compound	space group	case	functional	γ_surf [J/m2]
Tb2BiO2	I4/mmm	(001) surface, ending in half a plane of Bi over Tb	r2SCAN	1.04
orthorhombic PrRe4Si2(110) slab	Cmmm, no. 65	top layer a half layer of Pr, then Re	r2SCAN	2.70
orthorhombic Pd5In3(201) slab	Pbam, no. 55	top layer Pd2In, then PdIn	r2SCAN	1.11
cubic Laves phase LaPt2(100) slab	-	top layer a half layer of La, then 2 Pt	r2SCAN	1.26
monoclinic SrIrO4(010) slab	C2/c, no. 15	top layer SrO2, then Ir	r2SCAN	0.55
orthorhombic La2Zr2O7 (lanthanum zirconate)	Cmc2_1, no. 36	(100) surface plane, top layer La2Zr2O7, then La2Zr2O7	r2SCAN	1.14
trigonal Na2GeTeO6(11-24) slab	P-31c, no. 163	top layer NaO, then GeTeO4	r2SCAN	0.80
rhombohedral Cr3N2(01-12) slab	R-3c, no. 167	top layer Cr, then N	r2SCAN	1.67
monoclinic La6As3PS2(100) slab	C2/m, no. 12	top layer La2AsS, then La2AsP	r2SCAN+rVV10	0.76
Mg3Sb2	P-3m1	(0001) surface, ending in Mg over Sb	r2SCAN+rVV10	0.70
CaMnF6	Fm-3m	(100) surface, ending in F over CaMnF4	r2SCAN+U	0.33
trigonal Ti6Pb2O(10-10) slab	P-3m1, no. 164	top layer TiPb, then 2 Ti	r2SCAN	1.22
SrBiO2Br	Cmcm	(101) surface, ending in SrBiO2Br over SrBiO2Br	r2SCAN	0.76
Nb5Si3	I4/mcm	(100) surface, ending in Nb over Si	r2SCAN	2.65
rhodium sesquioxide(II)	-	(010) surface plane, top layer O, then 2 O	r2SCAN	2.05
monoclinic BiS2 (bismuth disulfide)	C2/m, no. 12	(110) surface plane, top layer Bi, then S	r2SCAN+rVV10	0.46
trigonal RbScCr2O8(10-10) slab	P-3m1, no. 164	top layer O (out of CrO2), then CrO (out of CrO2) and 2 O	r2SCAN	0.50
tetragonal PtGaCrO6(100) slab	P4_2nm, no. 102	top layer 3 O, then PtGaCr	r2SCAN	1.35
orthorhombic Li7Sn2(110) slab	Cmmm, no. 65	top layer a half layer of Li, then 2 Li	r2SCAN	0.55
tetragonal AlN (aluminum nitride)	P4_2/mnm, no. 136	(110) surface plane, top layer a half layer of Al2N2, then AlN	r2SCAN	2.51
orthorhombic Co2Ni(100) slab	Cmcm, no. 63	top layer a half layer of Ni, then Co	r2SCAN	2.71
Sc2AsS	R-3m	(10-14) surface, ending in Sc2AsS over Sc2AsS	r2SCAN	0.66
CsCl-type PdIn(100) slab	-	top layer a half layer of Pd, then In	r2SCAN	1.28
orthorhombic Bi2OS2(100) slab	Cmc2_1, no. 36	top layer Bi2OS2, then Bi2OS2	r2SCAN	0.48